monoclinic CdZn$_2$SeTe$_2$ [P2]
functional: r²SCAN
unit-cell edge length a: 4.157 angstrom
unit-cell parameter b: 9.755 angstrom
lattice parameter c: 4.313 angstrom
ρ: 6.193 g/cm^3
mean nearest-neighbor separation: 2.629 angstrom
Cd–neighbour distance averaged over the 4 closest atoms: 2.779 angstrom

monoclinic Mg$_3$ZnSe$_3$Te [Pm]
functional: r²SCAN
conduction-band effective mass: 0.19 mₑ

K2MgZnAu2Se4 [C222]
functional: GGA-PBEsol
harmonic average of the effective mass of holes over crystal directions: 0.396 mₑ
Voigt–Reuss–Hill shear modulus: 4.69 GPa
modulus of elasticity (Hill average): 13.17 GPa
maximum phonon frequency at Γ (simulation cell): 294.2 cm-1
ν$_{VRH}$: 0.404
longitudinal wave speed c$_L$ in a polycrystal: 2.277 km s⁻¹

orthorhombic Ti$_3$VCN$_3$ [Pmm2]
functional: r²SCAN
ρ(300 K): 45 uOhm cm

orthorhombic BaPbIn$_2$N$_2$ [Imma]
functional: GGA-PBEsol
DOS near E$_F$ (about ±0.4 eV): 0.309 states/eV per atom

tetragonal Cs$_2$SbO$_3$F [I4mm]
functional: GGA-PBEsol
remark: doubtful
conduction-band effective mass: 0.46 mₑ

Cd2MgZnS2Se2 [Pm]
functional: HSE
calculated energy band gap: 2.3 eV

tetragonal Sr$_2$TiGaN [P4/mmm]
functional: r²SCAN
product of resistivity and electron mean free path, averaged over directions: 33.67 10⁻¹⁶ Ω m²
basal-plane resistivity scaling figure of merit (ρ$_{0λ}$): 53.85 10⁻¹⁶ Ω m²
c-axis resistivity scaling figure of merit (ρ$_{0λ}$): 19.24 10⁻¹⁶ Ω m²